First-principles data

PBE+D4 predicts that CuInTe2 (I-42d) (+2.25% biaxial strain in the (110) plane, other dimensions held) has an E_strained − E_unstrained of 10.23 meV atom⁻¹ and an average in-plane normal stress (+ tensile, − compressive) of 2.268 GPa.
GGA-PBEsol predicts that HfTi3Si8 (No. 21) (-1% equibiaxial strain in (001)) has a density of states N(E) averaged over approximately EF ± 0.4 eV of 0.326 states/eV per atom, an E_strained − E_unstrained of 3.804 meV atom⁻¹ and an average in-plane normal stress (+ tensile, − compressive) of -3.909 GPa.
GGA-PBEsol predicts that GeSi3 (P-6m2) (+1.5% biaxial strain in the (11-20) plane, other dimensions held) has an E_strained − E_unstrained of 6.219 meV atom⁻¹ and an average in-plane normal stress (+ tensile, − compressive) of 3.127 GPa.
r2SCAN meta-GGA gives TaN (No. 194) (at the lattice parameters of ZrN) a density of states N(E) averaged over approximately EF ± 0.2 eV of 0.240 states/eV per atom.
PBE+D3(BJ) predicts that Bi4Sb2Te5Se (No. 156) (+2% equibiaxial strain in (0001)) has an E_strained − E_unstrained of 5.272 meV atom⁻¹ and an average in-plane normal stress (+ tensile, − compressive) of 1.299 GPa.
GGA-PBE gives YPbPS (No. 123) (-1.5% equibiaxial strain in (001)) a lattice parameter a of 4.046 Å, a c of 5.863 Å, a theoretical density of 6.213 g/cm3, an average nearest-neighbor distance ⟨dNN⟩ of 2.861 Å, a shortest bond length from Y to its first coordination sphere of 2.861 Å and a maximum distance from Y to its first-shell neighbors of 2.932 Å.
PET-OMat-S (machine-learned potential) gives GaAlAsSb (R3m) (-0.8% biaxial strain in the (0001) plane) an E_strained − E_unstrained of 1.282 meV atom⁻¹ and an average in-plane normal stress (+ tensile, − compressive) of -0.942 GPa.
rev-vdW-DF2 predicts that BaSn3O4 (No. 8) has an average of the 4 shortest interatomic distances from the Ba site of 2.576 Å.